Calculated properties

[r²SCAN] amorphous phase of InGaZnO4 (3 K/ps quench), O atom (bonded to 1 Ga and 3 Zn; 2.79 Å from the defect) at an O vacancy holding one H (charge +1; as H on metal; the missing O was bonded to 2 Ga and 1 Zn; nearest metals Ga at 1.8 Å, Ga at 2.0 Å, Zn at 2.7 Å, Zn at 2.9 Å and Zn at 3.2 Å) (remark: such values missed their lab check; a learned potential made the glass): ¹⁷O NMR quadrupolar coupling parameter C_Q = 2.54 MHz, asymmetry η_Q of the quadrupole coupling tensor = 0.67